Simulation summary

* Sb3GaSe4Te2 in Cm, no. 8, sheet, 1L nanosheet: rev-vdW-DF2 (remark: doubtful: the gap is so narrow that the bands may be crossed or inverted) calculated minimum direct band gap 0.520 eV
* wurtzite ZnO in P63mc, (10-10) surface, 5.7 Å film: GLLB-SC calculated minimum direct band gap 3.058 eV; vs experiment: bulk ZnO (P63mc): band gap 3.35 eV (300 K)
* rhombohedral BiAlO3 in R3c, (11-20) surface, 10.8 Å film: MS2 calculated minimum direct band gap 2.489 eV
* Ga4N3Cl3 in Cm: DFT (LDA) calculated minimum direct band gap 1.967 eV
* In2SeS in P3m1: vdW-DF-C09 calculated minimum direct band gap 0.458 eV
* scandium indium nitride (ScInN2), (010) film, ~9 Å thick, outermost Sc replaced by Al: DFT-PBEsol calculated minimum direct band gap 1.062 eV
* H4NBr in P-43m, (110) surface, 14.0 Å film: DFT (r2SCAN) calculated minimum direct band gap 4.396 eV
* SnGeSi4 in Cm: AM05 calculated minimum direct band gap 0.626 eV